First-principles data

PdPtGe (P-62m); DFT-r2SCAN (remark: metallic, and in good metals electrons carry most of the heat); bulk over shear modulus: 4.14; longitudinal sound speed: 4.29 km/s; transverse sound speed: 1.83 km/s; mean sound speed: 2.07 km/s; Debye temperature: 248 K; minimum lattice thermal conductivity: 0.72 W/(m K)
LaRh2Pt (R-3m); DFT-r2SCAN (remark: metallic, and in good metals electrons carry most of the heat); bulk over shear modulus: 2.77; longitudinal sound speed: 4.48 km/s; transverse sound speed: 2.21 km/s; mean sound speed: 2.48 km/s; Debye temperature: 280 K; minimum lattice thermal conductivity: 0.71 W/(m K)
Ca4Mg3Cu (P4/mmm); DFT-r2SCAN (remark: metallic, and in good metals electrons carry most of the heat); bulk over shear modulus: 2.19; longitudinal sound speed: 4.66 km/s; transverse sound speed: 2.48 km/s; mean sound speed: 2.77 km/s; Debye temperature: 269 K; minimum lattice thermal conductivity: 0.57 W/(m K)
β-VO(PO4) (Pnma); DFT-r2SCAN; bulk over shear modulus: 1.34; longitudinal sound speed: 5.59 km/s; transverse sound speed: 3.42 km/s; mean sound speed: 3.77 km/s; Debye temperature: 492 K; minimum lattice thermal conductivity: 1.3 W/(m K)